Computed values

With r²SCAN, we obtain for scandium incorporated on the calcium sublattice in calcium tin oxide (Ca₂SnO₄) (space group Pbam) (1/8 substitution) a lattice parameter a of 5.701 Å, a length of lattice vector b of 9.668 Å, a unit cell dimension c of 3.281 Å, a mean dopant–neighbour distance over the 7 closest atoms of 2.290 Å and a change in average atomic volume of -0.776 %.
With r²SCAN, we obtain for bismuth incorporated on the sulfur sublattice (next to 3 Cd and 1 Mg) in magnesium cadmium mercury sulfide (Mg₂Cd₃HgS₆) (space group Cm) (1/18 substitution) a lattice parameter a of 15.37 Å, a length of lattice vector b of 4.153 Å, a unit cell dimension c of 9.816 Å, a mean dopant–neighbour distance over the 4 closest atoms of 2.822 Å and a change in average atomic volume of 2.083 %.